Simulation summary

| crystal | space group | case | experimental value | theory | remark | formation energy per atom [eV atom⁻¹] |
|---|---|---|---|---|---|---|
| ScZrCo4 | F-43m | - | - | PBE | doubtful: it includes the strain energy of another functional's geometry | -0.32 |
| cadmium manganese sulfide (Cd₃MnS₄) | Pmm2 | - | - | MACE-MPA-0 (machine-learned potential) | - | -0.64 |
| RuIrCu₂Al₅ intermetallic | Pmm2 | - | - | PET-OMat-S (machine-learned potential) | - | -0.06 |
| aluminum gallium oxide (AlGaO₃) | Cm | - | - | PBEsol | - | -2.44 |
| Ag₃Cu₃In₂ intermetallic | Pmm2 | - | - | PET-OMat-S (machine-learned potential) | - | 0.04 |
| In₆PN₅ | P31m | - | - | PBEsol | - | 0.02 |
| zirconium vanadium tantalum silicide (ZrV₂TaSi₈) | C222 | - | - | PBE | - | -0.42 |
| BaH₂GeO₄ | I4̄2d | - | - | r²SCAN | - | -1.99 |
| aluminum gallium nitride (AlGa₂N₃) | Cc | - | - | revPBE+D3(BJ) | doubtful: it includes the strain energy of another functional's geometry | -0.87 |
| RbAu₄Cd₆ intermetallic | P6̄m2 | - | - | PBEsol+D3 | doubtful: it includes the strain energy of another functional's geometry | -0.18 |
| cesium bismuth niobium oxide (CsBiNb₂O₇) | P4/mmm | - | - | MACE-MPA-0 (machine-learned potential) | - | -2.32 |
| Ba2SnTiO6 | P4/mmm | - | - | PBE | - | -2.63 |
| NiCoGeSi | Pmm2 | - | - | LDA | - | -0.38 |
| potassium platinum oxide (K₃PtO₂) | P4₂/mnm | - | - | MACE-MPA-0 (machine-learned potential) | - | -1.09 |
| HfSnO4 | R-3m | - | - | PBEsol | - | -2.54 |
| ZrCrN2 | P-3m1 | - | - | LAK | not the ground state; doubtful: it includes the strain energy of another functional's geometry | -1.00 |
| NbTaS₂Te₂ | - | freestanding sheet | - | PBEsol | - | -0.72 |
| calcium difluoride | P4₂/mnm | - | CaF2 (Fm-3m): formation enthalpy -290.3 kcal/mol | PBE | - | -3.87 |
| PbGe₂Se₃ | P3̄m1 | - | - | r²SCAN | - | -0.30 |
| vanadium manganese nitride (VMnN) | I4̄m2 | - | - | PBE | doubtful | -0.58 |
| tantalum niobium carbide (Ta₂Nb₄C₃) | Cm | - | - | SevenNet-0 (machine-learned potential) | - | -0.57 |
| molybdenum titanium sulfide (MoTiS₄) | P3̄m1 | - | - | PBE+D3(BJ) | - | -1.13 |
| wurtzite SiGe | P6₃mc | - | - | PBEsol | - | 0.04 |
| titanium tantalum vanadium nitride (TiTaVN₃) | Imm2 | - | - | AM05 | - | -1.53 |